First-principles data

Formula	System	Functional	Remark	Result
model native oxide of Mo (amorphous MoO3, 4.1 OH per nm²) bearing O-MoOF3* from O-H* + MoOF4 → O-MoOF3* + HF	reaction MoOF3* + H2 → MoHF3(OH)*, 1.46 nm² cell	rev-vdW-DF2//r2SCAN+rVV10	not checked against measurements; from a constrained structure, not a true saddle; one patch of a glass that a learned potential made; the precursor's own reaction is doubtful	transition-state level, with the zero of energy at the separated reactants 2.05 eV
amorphous SiO2 with 4.1 OH per nm²	reaction O-H* + MoO2Cl2 → O-MoO2Cl* + HCl at a full inhibitor layer of (dimethylamino)dimethyl(octyl)silane (bound by SiMe2(nOct)(NMe2) + H* → SiC10H23* + C2H7N; 2.8 per nm²), 1.45 nm² cell	ωB97M-V//r2SCAN+rVV10	not checked against measurements; one patch of a glass that a learned potential made; the slab has a lower form	reaction energy from the separated reactants to the adsorbed products 0.78 eV
hydroxylated (-111) surface of monoclinic HfO2 with terminal and bridging OH coverages of 2.3 and 2.3 nm⁻², respectively	reaction HfCp(NMe2)3 → Hf(C5H5)(NMe2)2* + NMe2* (HfCp(NMe2)3 = (cyclopentadienyl)tris(dimethylamido)hafnium), 1.31 nm² cell, gas at 10 Pa	transition-state theory on optB88-vdW//r2SCAN+rVV10	r2SCAN+rVV10 missed its lab check on sticking probabilities; the product can fall back, so it assumes a further step that takes 1 s; with estimated vibrations	log10 of the net turnover frequency in s⁻¹ at 150 °C, neglecting competing reactions 4.1; log10 of the net turnover frequency in s⁻¹ at 250 °C, neglecting competing reactions 2.7; log10 of the net turnover frequency in s⁻¹ at 350 °C, neglecting competing reactions -0.5; log10 of the net turnover frequency in s⁻¹ at 450 °C, neglecting competing reactions -3.0
bare tungsten(110)	reaction C4H4N* + H2O → pyrrole + OH* at a full inhibitor layer of pyrrole (bound by pyrrole → C4H4N* + ½ H2; 4.7 per nm²), 1.48 nm² cell	RPBE//r2SCAN+rVV10	r2SCAN+rVV10 missed its lab check on layers' densities and losses	surface reaction barrier starting from the adsorbed state 1.44 eV; transition-state level, with the zero of energy at the separated reactants 1.39 eV; reaction energy from the separated reactants to the adsorbed products -0.05 eV; ΔE_rxn (separated reactants → separated products) -1.10 eV; reaction energy for desorption of the gaseous product -1.05 eV
H/Si(110) (1 H on each first-layer Si)	reaction Si-H* + MoOCl4 → Si-Cl* + MoHOCl3, 1.25 nm² cell	HSE06-D3(BJ)//r2SCAN+rVV10 with a ωB97M-V cluster correction	r2SCAN+rVV10 missed its lab check on barriers; the path was followed in a higher electronic state	transition-state level, with the zero of energy at the separated reactants 0.73 eV
a-Ta2O5 (4.7 OH nm⁻²) bearing O-Mo(C6H6)(C6H6·H)* from O-H* + Mo(C6H6)2 → O-Mo(C6H6)(C6H6·H)*	reaction Mo(C6H6)(C6H6·H)* + H2 → MoH(C6H6)* + C6H6·H2, 1.27 nm² cell	r2SCAN+rVV10	not checked against measurements; one patch of a glass that a learned potential made; the slab has a lower form	reaction energy from the separated reactants to the adsorbed products -0.59 eV; ΔE_rxn (separated reactants → separated products) 1.64 eV; reaction energy including product desorption, relative to the separated reactants, with the surface annealed 1.32 eV; reaction energy for desorption of the gaseous product 2.23 eV
bare copper(111)	reaction [C7H5O2]* + HfCl4 → Cl* + [C7H5O2]HfCl3* at a full inhibitor layer of benzoic acid (bound by PhCOOH → C7H5O2* + ½ H2; 5.4 per nm²), less one molecule per cell,, 1.48 nm² cell	r2SCAN+rVV10	not checked against measurements	reaction energy from the separated reactants to the adsorbed products -1.35 eV
bare tantalum(110)	reaction MoCl5 → MoCl4* + Cl* at a full inhibitor layer of aniline (bound by aniline → C6H6N* + ½ H2; 2.4 per nm²), 1.23 nm² cell	r2SCAN+rVV10	not checked against measurements; a product has no bond to the surface, and might desorb	reaction energy from the separated reactants to the adsorbed products -2.72 eV
OH-terminated disordered RuO2 layer on Ru(0001) at 3.8 OH/nm², modelling native ruthenium oxide	bis(ethylcyclopentadienyl)ruthenium adsorbed on a full inhibitor layer of pyridine (bound by pyridine → pyridine*; 1.9 per nm²), less one molecule per cell,, 1.57 nm² cell	transition-state theory on r2SCAN+rVV10	not checked against measurements; one patch of a glass that a learned potential made; with estimated vibrations	Arrhenius Ea for molecular desorption at 250 °C 1.31 eV; log10(ν_des / s⁻¹) for desorption of the intact molecule at 250 °C 18.2; log10 of the first-order rate constant for molecular desorption in s⁻¹ at 150 °C 2.6; log10 of the first-order rate constant for molecular desorption in s⁻¹ at 250 °C 5.6; log10 of the first-order rate constant for molecular desorption in s⁻¹ at 350 °C 7.6
bare ruthenium(0001)	reaction [C2F3O2]* + HfCl4 → Cl* + [C2F3O2]HfCl3* at a full inhibitor layer of CF3COOH (bound by CF3COOH → C2O2F3* + ½ H2; 6.3 per nm²), 1.57 nm² cell, gas at 10 Pa	transition-state theory on optB88-vdW//r2SCAN+rVV10	not checked against measurements; from a constrained structure, not a true saddle; the top may be a constrained point on the way into the layer; with estimated vibrations	common logarithm of the forward reaction rate coefficient (per second, from the adsorbed state) at 250 °C -10.3; log10 of the rate constant of the reverse reaction in s⁻¹ at 250 °C -10.1; log10 of the reaction probability at 250 °C -23.5
clean (100) surface of TiN	MoCl5 adsorbed on a full inhibitor layer of ethanethiol (bound by EtSH → C2H5S* + ½ H2; 5.0 per nm²), 1.78 nm² cell	transition-state theory on r2SCAN+rVV10	not checked against measurements; its electronic state is in doubt; the adsorbed precursor is ionized, so this holds only at about one per cell; with estimated vibrations	Arrhenius Ea for molecular desorption at 400 °C 0.87 eV; log10(ν_des / s⁻¹) for desorption of the intact molecule at 400 °C 16.8; log10 of the first-order rate constant for molecular desorption in s⁻¹ at 250 °C 8.4; log10 of the first-order rate constant for molecular desorption in s⁻¹ at 400 °C 10.3; log10 of the first-order rate constant for molecular desorption in s⁻¹ at 550 °C 11.5
AlN(0001), with NH2 on three in four of the top Al atoms and NH3 on the rest, carrying the product of Mo(PhEt)2 → Mo(PhEt)* + PhEt	H2 adsorbed, 1.00 nm² cell	transition-state theory on r2SCAN+rVV10	not checked against measurements; its electronic state is in doubt; the polar slab has an unscreened field; the precursor's own reaction is doubtful	log10(ν_des / s⁻¹) for desorption of the intact molecule at 250 °C 12.0; log10 of the first-order rate constant for molecular desorption in s⁻¹ at 150 °C 12.2; log10 of the first-order rate constant for molecular desorption in s⁻¹ at 250 °C 12.2; log10 of the first-order rate constant for molecular desorption in s⁻¹ at 350 °C 12.1; log10 of the first-order rate constant for molecular desorption in s⁻¹ at 450 °C 12.1